DFT results

Crystal & Space group & Theory & Median photon energy of the optical transitions [eV] \\
\hline
SrSnO$_{3}$ & Imma, No. 74 & r²SCAN & 9.491 \\